DFT results

Task: estimate the r²SCAN ΔSCF on r²SCAN+rVV10 geometries result for an N atom (in C9H17N2Zr; bonded to 2 C and Zr) of the adsorbed product of the step ZrCp(NMe2)3 → Zr(C5H5)(NMe2)2* + NMe2* on bare Ge(100) slab with p(2×2) dimer buckling (coverage 0.78 per nm²) (remark: not checked against measurements; the product may have lower forms).
Answer: ΔEB(N 1s) referenced to the mean of 3 N atoms bonded to 2 C and Zr in gas-phase CpZr(NMe2)3 0.54 eV, initial-state part of the N 1s shift (relative to N bonded to 2 C and Zr in gaseous ZrCp(NMe2)3, a mean over 3 such atoms) 2.19 eV and final-state (screening) part of the N 1s shift (relative to N bonded to 2 C and Zr in gaseous ZrCp(NMe2)3, a mean over 3 such atoms) -1.65 eV

Task: estimate the B3LYP-D4/C-PCM result for the second intermediate in the aqueous cleavage of the Si-N bond of SiF3-NHSiF3 (a cluster model of silicon nitride) by water (3 further explicit waters, in pure water, associative path; at this point: adduct).
Answer: Si–N_LG distance (LG: leaving group) 1.741 angstrom, length of the new Si-O bond 1.682 angstrom and angle θ between the newly formed bond and the bond to the leaving group (LG) 124 °